Computed values

- sphalerite zinc telluride, Hf substitutional on Zn (HfZn): r2SCAN+rVV10 (remark: the spin is unsure) number of unpaired electrons in the +2 charge state 0.0, number of unpaired electrons in the +1 charge state 1, number of unpaired electrons in the -1 charge state 1, number of unpaired electrons in the -2 charge state 0.0, μ_Hf in the PAW sphere at defect charge state q = +1 0.59 μB, μ_Hf in the PAW sphere at defect charge state q = -1 0.54 μB
- clean ($\bar{1}$11) surface of monoclinic HfO$_{2}$, ordered monolayer of the carboxylic acid C13H23F3O2 (R-COOH → RCOO* + H*, R = 12,12,12-trifluorododecyl, H* on a surface anion), molecules packed at 4.58 per nm², 2 to a cell: rev-vdW-DF2 (remark: not checked against measurements) average reaction energy per adsorbate (uncoated surface and gas as reference, negative = favourable) -2.75 eV, energy change per unit area on reaction of the gas with the uncoated surface (negative if energy is released) -12.6 eV/nm²
- a 5-layer stack of WS2 in AbA BcB CaC AcA CaC stacking, sites lettered from the bottom, anions in capitals: HSE06 on r2SCAN+rVV10 geometries (remark: not checked against measurements) E$_{CBM}$ at K w.r.t. the vacuum above the top surface -3.898 eV, layer 1 contribution to the CBM (layers counted from the bottom) 100 %, layer 2 contribution to the CBM (layers counted from the bottom) 0.00 %, layer 3 contribution to the CBM (layers counted from the bottom) 0.00 %, layer 4 contribution to the CBM (layers counted from the bottom) 0.00 %, layer 5 contribution to the CBM (layers counted from the bottom) 0.00 %
- (0001) face of ruthenium with 25% of its hcp hollows filled by oxygen in a 2×2 superstructure, C atom (bonded to 2 O and C) of intact adsorbed CF3COOH, coverage 0.99 × 10¹⁴ cm⁻²: r2SCAN ΔSCF on r2SCAN+rVV10 geometries (remark: not checked against measurements) C 1s binding energy shift with respect to C bound to 2 O and another C in gaseous CF$_{3}$COOH (adsorbate-free surface's work function added) -3.51 eV, C 1s BE shift due to initial-state effects (reference: C attached to 2 O and one other C in an isolated CF$_{3}$COOH molecule, after addition of the work function of the surface without adsorbate) 0.75 eV, C 1s binding-energy shift due to final-state screening (relative to C with bonds to 2 O and C in CF$_{3}$COOH vapour, after adding the adsorbate-free surface's work function) -4.26 eV
- (101)-oriented α-cristobalite SiO$_{2}$ with 4.9 single surface silanol groups per square nanometer, etch step (*O)3SiBr + H2O(g) → (*O)2SiBr(OH) + *OH (H2O breaking the Si-O back bond), simulation box with 1.63 nm² in-plane area: transition-state theory on HSE06-D3(BJ)//r2SCAN+rVV10 with a CCSD(T) cluster correction (remark: r2SCAN+rVV10 missed its lab check on barriers; a lower path may exist) log10 of the reaction rate per free site in s⁻¹ from the gas phase at 1 Torr and 25 °C -22.8, log10 of the reaction rate per free site in s⁻¹ from the gas phase at 1 Torr and 250 °C -12.3, log10 of the reaction rate per free site in s⁻¹ from the gas phase at 1 Torr and 600 °C -6.6, decadic logarithm of the barrier-crossing rate constant in s⁻¹ from the adsorbed state at 25 °C -21.6, decadic logarithm of the barrier-crossing rate constant in s⁻¹ from the adsorbed state at 250 °C -7.3, decadic logarithm of the barrier-crossing rate constant in s⁻¹ from the adsorbed state at 600 °C 0.2
- Ir [Fm-3m], Fe on Ir's site at the intrinsic stacking fault on (111): r2SCAN (remark: this method missed its lab check) Δγ per 1% of sites (dilute random solution estimate) -19.6 mJ/m²
- amorphous 1:1:2 indium-gallium-zinc oxide, Zn atom (bonded to 4 O; 2.47 Å from the defect) at an O vacancy holding two H (charge +2; as one H on metal and a hydroxyl; the missing O was bonded to 1 In and 3 Zn; nearest metals Zn at 2.0 Å, Zn at 2.0 Å, In at 2.1 Å, Zn at 2.4 Å and Zn at 3.6 Å): r2SCAN (remark: such values missed their lab check; a learned potential made the glass) nuclear quadrupole coupling constant C_Q of ⁶⁷Zn -10.9 MHz, EFG tensor asymmetry 0.43
- clean Cu$_{2}$O(111) surface, ligand transfer O* + SF4 → O-SF3* + F*, which hands F to a top Cu atom (originally bonded to 1 O), periodic surface cell, 1.24 nm² in area: RPBE//r2SCAN+rVV10 (remark: not checked against measurements; a barrierless path may exist; much of the barrier may be the way back from a partly reacted state) activation barrier relative to the adsorbed state 0.80 eV, ΔE$_{TS}$ (relative to the separated reactants) 0.63 eV
- zinc-blende InP [F-43m], interstitial B: r2SCAN+rVV10 with HSE06 band edges (remark: a lower state may be missing) maximum stable charge state, q$_{max}$ 3 e, lowest charge state that is stable 0.00 e
- elementary step CH$_{3}$CH* + * → CH$_{3}$* + CH* on W(110): harmonic transition-state theory on optB88-vdW//rev-vdW-DF2 (remark: the same calculation in rev-vdW-DF2 missed its lab check on barriers) base-10 logarithm of the forward reaction rate constant in s⁻¹ at 200 °C 4.7, base-10 logarithm of the forward reaction rate constant in s⁻¹ at 300 °C 6.3, base-10 logarithm of the forward reaction rate constant in s⁻¹ at 400 °C 7.4, log₁₀(k_−1/s⁻¹), reverse step, per site with θ = 1 for each reacting adsorbate, T = 300 °C -3.2
- 4H-SiC [P63mc], interstitial Si, 4H polytype, charge -2, C1 symmetry: HSE06 at r2SCAN's lattice (remark: further local modes may be missing) average Si–C bond length over 2 bonds to the defect Si 1.858 angstrom
- PSG with a 1:8 P:Si atomic ratio (modeled as Si$_{32}$P$_{4}$O$_{74}$), reaction P=O + HF → P(F)-OH of one molecule with one P=O bond, for one 1.45 Å bond taken as typical, with the attacked P fourfold coordinated by O at 1.45, 1.55, 1.55 and 1.59 Å and the doubly bonded O 1-fold coordinated by P: r2SCAN+rVV10 (remark: this method missed its lab check on reaction energies; the glass is a bond-switching model) E(product) − E(empty glass) − E(free molecule) 0.04 eV
- amorphous InGaZnO4 of low density (5.24 g/cm³), O atom (bonded to 2 In and 2 Zn; 3.92 Å from the defect) at an O vacancy (charge +2; the missing O was bonded to 1 In, 2 Ga and 1 Zn; nearest metals Ga at 1.9 Å, Ga at 2.0 Å, Zn at 2.1 Å, In at 2.5 Å and Zn at 3.7 Å): HSE06 on r2SCAN geometries (remark: such values missed their lab check; a learned potential made the glass; includes a lasting rearrangement of the glass) ¹⁷O C_Q -2.33 MHz
- H-passivated Si(100)-2×1 with each dimer atom bonded to one H, reaction Si-H* + SiHCl3 → Si-Cl* + SiH2Cl2, 1.18 nm² periodic slab, gas held at 10 Pa: transition-state theory on ωB97M-V//r2SCAN+rVV10 (remark: r2SCAN+rVV10 missed its lab check on sticking probabilities) log10 of the net rate per site in s⁻¹ at 150 °C, ignoring competing reactions -16.4, log10 of the net rate per site in s⁻¹ at 250 °C, ignoring competing reactions -13.2, log10 of the net rate per site in s⁻¹ at 350 °C, ignoring competing reactions -11.0, log10 of the net rate per site in s⁻¹ at 450 °C, ignoring competing reactions -9.4
- C-substituted InAs (F-43m, 3.7% C occupancy on the As site, 6.6×10²⁰ cm⁻³), ordered neutral dopants, r2SCAN+rVV10 lattice parameters of the pristine host, spin-orbit coupling neglected: TASK on r2SCAN geometries (remark: the same calculation in HSE06 missed its lab check) blue shift of the absorption edge 0.242 eV, m*$_{h}$,opt 0.479 m_0, intraband plasma frequency 1.38 eV
- NiAs-type ScTe [P63/mmc]: RPBE (remark: without dispersion, so weakly bound layers or chains may lie too far apart) unit-cell parameter a 4.192 angstrom, unit-cell edge length c 6.994 angstrom [lab value: a = 4.12, c = 6.748 Å (NiAs type, 298 K)]